Within DFT-PBEsol, ordered Sn0.25Ge0.125Si0.625 (space group Pmm2, orthorhombic) is found to have a bulk modulus of 73 GPa.